DFT results

1. rock-salt yttrium monotelluride in Fm-3m, cell and coordinates from the r²SCAN meta-GGA: LAK + Boltzmann transport with a constant mean free path (remark: not checked against measurements; without dispersion, so weakly bound layers or chains may lie too far apart; the lattice has imaginary phonons at 295 K in one or more functionals) orbital contribution to the transverse MR ratio (3-axis avg., B·λ = 100 T·nm) 0.89 %, orbital contribution to the transverse MR ratio (3-axis avg., B·λ = 1000 T·nm) 14 %, orbital contribution to the longitudinal magnetoresistance at Bλ = 100 T nm, averaged over x, y and z 0.59 %, orbital contribution to the longitudinal magnetoresistance at Bλ = 1000 T nm, averaged over x, y and z 4.0 %
2. a-HfO2 (6.7 OH/nm²), reaction [C4H9S]* + Hf(NMe2)4 → NMe2* + [C4H9S]Hf(NMe2)3 (Hf(NMe2)4 = tetrakis(dimethylamido)hafnium) at a full inhibitor layer of butanethiol (bound by BuSH + OH* → C4H9S* + H2O; 3.3 per nm²), less one molecule per cell,, supercell area of 1.19 nm²: r²SCAN+rVV10 (remark: not checked against measurements; from a constrained structure, not a true saddle; one patch of a glass that a learned potential made; the products lie above the transition state; the top may be a constrained point on the way into the layer) ETS − E(separated reactants) -0.38 eV
3. SiCl2⁺ formation via neutral loss of NH3 from SiCl2(NH3)⁺ in the gas phase: ωB97M-V//ωB97X-D3(BJ) (remark: not checked against measurements) dissociation energy (T = 0 K) 2.60 eV
4. gaseous SiOI⁺, singlet, cation of: iodooxosilicon: ωB97X-D3(BJ) q_Hirshfeld(Si) 0.82 e, q_Hirshfeld(O) -0.28 e, q_Hirshfeld(I) 0.46 e
5. isolated neutral Mn–Te diatomic system, lowest-lying state found, unrestricted orbitals: scalar-relativistic r²SCAN S² expectation value at an internuclear distance of 2.2 Å 8.87
6. clean Ru(0001), gain peak (mostly the scissor of NH2 bonded to two Ru) in the infrared difference spectrum (after less before, reacting groups only, field normal to the surface, 20 cm-1 line width) of the step NH3 → NH2* + H* (NH3 dissociates at a bond to H), simulation cell of 1.0 nm²: r²SCAN+rVV10 (remark: not checked against measurements; the product may have lower forms) per-cell gain in infrared absorption intensity, given as that of one equally tall line 30 km/mol
7. SiO adsorbate on the silicon-terminated (112) face of tetragonal-phase WSi2: detailed balance with unit sticking on optB88-vdW//rev-vdW-DF2 (remark: the same calculation in rev-vdW-DF2 missed its lab check on binding energies) log₁₀ of the desorption rate coefficient in s⁻¹ at 200 °C -7.6, log₁₀ of the desorption rate coefficient in s⁻¹ at 300 °C -3.5, log₁₀ of the desorption rate coefficient in s⁻¹ at 400 °C -0.6
8. gas-phase dissociation Mo(NtBu)2(NMe2) → Mo(NtBu)2 + NMe2: PBE0-D3(BJ)//ωB97X-D3(BJ) (remark: not checked against measurements; a ground state's spin is unsure) bond dissociation energy D_0 3.54 eV
9. gas-phase dissociative electron attachment e⁻ + HCOOMe → OCH3 + HCO⁻, parent molecule: methyl formate: PBE0-D3(BJ)//ωB97X-D3(BJ) (remark: not checked against measurements) 0 K thermochemical limit for the reaction 3.92 eV
10. amorphous InGaZnO4, O atom (bonded to 1 In, 1 Ga and 2 Zn; 2.84 Å from the defect) at an O vacancy holding one H (charge +1; as H on metal; the missing O was bonded to 1 In and 3 Zn; nearest metals Zn at 1.9 Å, Zn at 2.0 Å, In at 2.0 Å, Zn at 2.8 Å and Zn at 3.3 Å): HSE06 on r²SCAN geometries (remark: such values missed their lab check; a learned potential made the glass; includes a lasting rearrangement of the glass) ¹⁷O QCC (C_Q) 2.48 MHz
11. Cu2O(100) with a bridging OH density of 5.6 nm⁻², as a model of the native oxide on Cu, reaction O-H* + MoO2Br2 → O-MoOBr2(OH)*, 1.43 nm² surface unit cell, gas-phase pressure of 10 Pa: transition-state theory on r²SCAN+rVV10 (remark: this method missed its lab check on sticking probabilities; an electron probably moves on adsorption; the product can fall back, so it assumes a further step that takes 1 s; with estimated vibrations) log10 of net reaction events per site per second at 150 °C, disregarding competing reactions -0.3, log10 of net reaction events per site per second at 250 °C, disregarding competing reactions 1.8, log10 of net reaction events per site per second at 350 °C, disregarding competing reactions 1.2, log10 of net reaction events per site per second at 450 °C, disregarding competing reactions -0.5
12. wurtzite GaN in P63mc, interstitial N, charge -1: DFT-r2SCAN Bader charge on a single Ga atom at 2.8 Å from the defect centre 1.61 e, average partial charge from Bader analysis of 3 nitrogen atoms 3.0 Å away from the defect center -1.61 e, Bader charge on a single Ga atom at 3.2 Å from the defect centre 1.62 e, average partial charge from Bader analysis of 2 nitrogen atoms 3.3 Å away from the defect center -1.60 e, Bader charge on a single N atom at 3.7 Å from the defect centre -1.62 e
13. wurtzite ZnO with Cd on 16.7% of the cation sites, stress-free, one quasi-random Zn40Cd8O48 cell, uniform polarization reversal through the layered hexagonal structure: DFT-PBEsol (remark: not checked against measurements) ferroelectric switching energy barrier 115.3 meV per formula unit, energy of the switched state relative to the initial state, with the dopant sites unchanged 0.4 meV per formula unit, Psp (half the switching charge along c) 81.8 μC cm⁻²
14. decomposition of chemisorbed NO into nitrogen and oxygen adatoms on Ir(111) pre-covered with 9.7 oxygen atoms per nm², A = 1.03 nm²: RPBE//rev-vdW-DF2 (remark: the layer rearranges into a higher form than its reference, and a lower one may exist; the barrier may be too high, as the path starts above the reactants' lowest state; the search may have missed a lower arrangement of the layer) energy barrier for the surface reaction from the adsorbed initial state 2.56 eV, reverse activation barrier from the separately adsorbed products 1.20 eV
15. C adatom on CsCl-type RuSi(110), one per surface cell, A = 96 Å² per surface cell: PBEsol + Boltzmann transport (remark: the same calculation in r2SCAN missed its lab check on pure metals; a wider cell would probably scatter more) 1 - p (0 for a specular surface) 0.321, excess resistivity × film thickness per surface, thick-film limit, mean over current directions 9.98 μΩ cm nm, (ρ_film − ρ0)·t/2 for a thick film with two identical surfaces, j ∥ [001] 8.05 μΩ cm nm, (ρ_film − ρ0)·t/2 for a thick film with two identical surfaces, j ∥ [1-10] 11.90 μΩ cm nm, diffuse scattering cross section per defect 6.2 Å², resistivity-thickness product increment from surface defects, per unit areal density (1 nm⁻²), referenced to the clean surface 1.94 μΩ cm nm
16. amorphous mixed oxide of indium, gallium and zinc in the atomic proportions 5:1:6, O atom (bonded to 2 In and 2 Zn at 2.04 to 2.29 Å), no defects, quench #3: DFT-r2SCAN (remark: such values missed their lab check; a learned potential made the glass) ¹⁷O QCC (C_Q) 3.85 MHz, EFG asymmetry parameter η 0.87
17. unsupported (0001) slab of corundum-type α-Al2O3 (space group R-3c) containing 8 cation layers, indices referred to a 4.8 × 4.8 × 13.0 Å cell, 1 × (2 N substituting for 3 O) per 20 Å² surface cell on each side: one-shot HSE06 on r²SCAN+rVV10 orbitals and geometries (remark: this method missed its lab check; it may have no barrier to the lower form; only metastable; the k-mesh can miss a band edge) ionisation potential from the bulk valence band maximum at the higher-vacuum-level face 9.61 eV, bulk-referenced IP of the surface with the lower vacuum energy 8.40 eV
18. α-cristobalite SiO2(101) with 4.9 single Si-OH groups per nm², reaction O-Co(C5H5)* + H2O + H2O → O-Co(OH)* + CpH + H2O (co-reactant's ligand exchange; following O-H* + CoCp2 → O-Co(C5H5)* + CpH; the grafted Co is bonded to one O and one OH of the surface), surface supercell of 1.63 nm²: RPBE//r²SCAN+rVV10 (remark: not checked against measurements; the reference surface isn't in its lowest form; the reference surface relaxed to a lower form) coadsorption energy Eco-ads of both molecules before they react, negative if bound -0.80 eV, reaction energy with both reactants and products at infinite separation 0.40 eV, reaction energy to the adsorbed product state, referenced to the separated reactants, before desorption -0.35 eV, desorption energy E_des of both volatile products 0.75 eV
19. S at the Σ9 (221)[1-10] symmetric tilt grain boundary in fcc Cu, substituting for Cu, 5.21 solute atoms per nm²: DFT-r2SCAN nearest-neighbor S-Cu distance (shortest) 2.31 Å, minimum S-S internuclear distance 2.53 Å, QTAIM (Bader) atomic charge of the S solute -0.63 e, solute-induced expansion normal to the boundary (relative to the clean boundary) 0.11 Å
20. amorphous mixed oxide of indium, gallium and zinc in the atomic proportions 1:1:2, Zn atom (neighbours O at 1.85, 1.92 and 2.02 Å; H at 1.65 Å; nearest metal Zn at 2.85 Å; 1.65 Å from the defect) at interstitial H (charge 0; as H on metal; nearest metals Zn at 1.6 Å, Zn at 2.1 Å, Zn at 2.8 Å, Zn at 3.2 Å and In at 3.3 Å): LAK on r²SCAN geometries (remark: a learned potential made the glass; the structure isn't a minimum in HSE06; this form is never the stable one in HSE06) s-projected atomic spin population (PAW sphere) 0.000 electrons, np↑ − np↓ within the atomic PAW sphere 0.014 electrons, nd↑ − nd↓ in the atom's PAW sphere 0.117 electrons
21. Y adatom on free-standing monolayer h-BN: r²SCAN+rVV10+SOC (remark: the conduction band edge is a weakly bound state; such values missed their lab check) (+/2+) charge transition level below the CBM 6.32 eV, (0/+) charge transition level below the CBM 3.09 eV
22. aqueous oxidation of the Si-P bond of SiH2(OH)-PH2 (a cluster model of phosphorus-doped silicon) by H2O2, 3 addl. explicit H2O, 1 M etchant, alt. path (not lowest found), stepwise oxidation: PBE0-D3(BJ)/SMD//B3LYP-D4 (remark: this method missed its lab check) Gibbs free energy barrier at 25 °C (largest rise from the reactants or any preceding minimum) 99.5 kJ/mol
23. gas-phase dissociative ionization e⁻ + InCl(OMe) → In(OMe)⁺ + Cl + 2 e⁻: B2GP-PLYP-D3(BJ)//ωB97X-D3(BJ) (remark: not checked against measurements) 0 K thermochemical limit for the reaction 10.25 eV
24. the gas-phase reaction WO2Cl2 + HF → WO2FCl + HCl: ωB97M(2)//PBE0-D3(BJ) (remark: not checked against measurements; the barrier from the reactants' complex may be much higher) single-step enthalpy barrier at 298 K from separated reactants 40.7 kJ/mol
25. amorphous mixed oxide of indium, gallium and zinc in the atomic proportions 4:2:3, O atom (neighbours Ga at 1.88 Å (which has 5 O), Zn at 1.93 Å (4 O), In at 2.11 Å (6 O)), sample 3, generated by quenching, no defect introduced, smeared by 1 eV, energy axis anchored to the peak position measured for ZnO: LAK with a full core hole on r²SCAN geometries (remark: such values missed their lab check; a learned potential made the glass) O K-edge onset energy (σ = 0.25 Mb) 531.43 eV, intensity-weighted mean energy of the O K-edge absorption (528–548 eV) 538.72 eV, X-ray absorption peak energy Ep (O K edge, 1st of 4 peaks) 533.1 eV, energy of the 2nd of 4 peaks in the O K-edge XANES 536.7 eV, energy of the 3rd of 4 peaks in the O K-edge XAS spectrum 539.2 eV, photon energy of the 4th of 4 absorption maxima at the oxygen K edge 543.0 eV
26. Zr5Pb3Te in P6_3/mcm, cell and coordinates from the r²SCAN meta-GGA: DFT-r2SCAN mean Fermi velocity vF 3.89 ×10⁵ m/s
27. V_O + H near the interface of a-HfO2 on a-SiO2, a-HfO2 side of interface 1, d = 1.2 Å: DFT-r2SCAN (remark: one site in one model; the passivant doesn't stay bonded at the defect; this method missed its lab check) O-H bond length, charge state +3 0.973 Å, harmonic O-H stretch frequency at charge +3 3659 1/cm, anharmonic ν(O-H), q = +3 3488 1/cm, harmonic ω(O-D) at charge state +3 2664 1/cm, anharmonic O-D stretch wavenumber at charge state +3 2573 1/cm
28. CoSi2 in Fm-3m, free-standing 0.75 nm thick (110) film, 4 atomic layers, with 5 O atoms/nm² adsorbed in an ordered layer on the top face: DFT-r2SCAN adsorption height of O relative to the highest film atom 1.05 Å, shortest O(ads)–Si interatomic distance 1.69 Å
29. gas-phase ion-pair formation e⁻ + SiCl4(PMe3) → SiCl3(PMe3)⁺ + Cl⁻ + e⁻: PBE0-D3(BJ)//ωB97X-D3(BJ) (remark: not checked against measurements) 0 K thermochemical limit for the reaction 5.43 eV
30. amorphous InGaO_x (In/Ga = 1/1), O atom (bonded to 3 Ga; 3.50 Å from the defect) at interstitial H (charge +1; as a hydroxyl; nearest metals Ga at 2.4 Å, In at 2.7 Å, In at 2.8 Å, Ga at 3.1 Å and Ga at 3.3 Å): LAK on r²SCAN geometries (remark: such values missed their lab check; a learned potential made the glass) ¹⁷O QCC (C_Q) 5.59 MHz
31. gaseous HfF3Cl, name: chlorotrifluorohafnium: ωB97M-V//ωB97X-D3(BJ) positive-ion energy change on relaxing from the neutral's geometry -0.58 eV
32. isolated AlN(11-20) slab of 10 cation planes built from the P6_3mc wurtzite phase, 1 HF adsorbed on each surface per 27 Å² cell: r²SCAN on r²SCAN+rVV10 geometries (remark: not checked against measurements) surface formation energy (mean of both faces, relative to the crystal and free HF at 0 K) 0.6 J m⁻², E_rel (refs. bulk P63mc WZ and free HF, 0 K) 106.4 meV per cation, ΔE_ads per HF vs. the bare slab (exothermic if negative) -3.173 eV